Computed values

Q: What does r2SCAN give for rhombohedral Co6PdPtSi8 (cobalt palladium platinum silicide) [R3, #146] (remark: doubtful: it includes the strain energy of another functional's geometry)?
A: The formation energy per atom is -0.4 eV per atom.

Q: What does PBEsol give for orthorhombic ordered Al0.5In0.5P0.25As0.75 [Pmm2, #25]?
A: The formation energy per atom is -0.3 eV per atom.

Task: estimate the PBE result for La4N3H2F [P2/m] (remark: doubtful: it includes the strain energy of another functional's geometry).
Answer: formation energy per atom -1.7 eV per atom

Task: estimate the SevenNet-l3i5 (machine-learned potential) result for hexagonal FeRhSi (iron rhodium silicide) [P-62m, #189].
Answer: formation energy per atom -0.5 eV per atom

Task: estimate the SevenNet-0+D3(BJ) (machine-learned potential) result for CuPt-ordered GaP0.5As0.5.
Answer: formation energy per atom -0.4 eV per atom

Task: estimate the r2SCAN result for monoclinic Ta3TiGe2Si6 [C2, #5].
Answer: formation energy per atom -0.4 eV per atom

Q: What does LDA give for monoclinic ordered Si1.5Ge1.5N4 [Pm, #6] (remark: doubtful: it includes the strain energy of another functional's geometry)?
A: The formation energy per atom is -1.0 eV per atom.

Q: What does LDA give for TiTaGe2Si2 [F222] (remark: doubtful: it includes the strain energy of another functional's geometry)?
A: The formation energy per atom is -0.5 eV per atom.